DFT results

bromine-passivated Ge(100)-2×1 surface with one bromine atom on each dimer atom, etch step (*Ge)2(*GeBr)GeBr + MeOH(g) → (*Ge)2(*GeBr)Ge(OCH3) + HBr(g) (MeOH replacing Br), 1.28 nm² surface cell
functional: r2SCAN+rVV10
remark: its k-points omit Γ, so the gap may be too wide
highest occupied level of the slab (before the step, relative to vacuum): -6.04 eV
lowest unoccupied level of the slab (before the step, relative to vacuum): -4.78 eV
highest occupied level of the slab (after the step, with any gaseous product gone, relative to vacuum): -5.87 eV
lowest unoccupied level of the slab (after the step, with any gaseous product gone, relative to vacuum): -4.59 eV